formula & space group & case & theory & remark & result \\
\hline
AuAg3 & I4/mmm & - & HSE06 & - & atomic volume 18 A^3/atom \\
AgNa$_{2}$As & Cmcm & - & r2SCAN & - & lowest optical phonon frequency at Γ (imaginary shown as negative) 62.11 1/cm; mean phonon thermal conductivity κ$_{ph}$ at a temperature of 300 K 1.458 W/m·K; orientation-averaged phonon thermal conductivity at 300 K for isotopically pure material 1.460 W/m·K \\
ZnHg$_{3}$MgTe$_{5}$ & R3m & ε_[11-20] = +2.4%, uniaxial & PBEsol & without LO-TO splitting & highest Γ-point phonon frequency 256 1/cm \\
Ni$_{6}$TiZr & Cmmm & - & PBEsol & - & average DOS within approximately ±0.2 eV of the Fermi level 0.773 states/eV per atom \\
SrBaTe$_{2}$ & R-3m & - & MACE-MPA-0 (machine-learned potential) & - & lowest optical phonon frequency at Γ (imaginary shown as negative) 76.59 1/cm \\
HgMg3Se4 & Amm2 & - & PBEsol & - & calculated electronic band gap 1.0 eV \\
TaSrP$_{2}$O$_{8}$ & C2/m & (001) plane strained biaxially by -1% & HSE06 & - & average DOS within approximately ±0.4 eV of the Fermi level 0.169 states/eV per atom; strain energy E$_{s}$ 0.879 meV atom⁻¹; half-trace of the in-plane stress tensor (compression negative) -1.061 GPa \\
Sc3GaN & Pm-3m & - & PBEsol & - & average DOS within approximately ±0.2 eV of the Fermi level 0.426 states/eV per atom; polycrystalline shear modulus in the Voigt-Reuss-Hill approximation 93.82 GPa; modulus of elasticity (Hill average) 223.3 GPa; elastic tensor component C$_{11}$ 260.4 GPa; elastic tensor component C$_{12}$ 49.71 GPa; elastic tensor component C$_{44}$ 86.84 GPa \\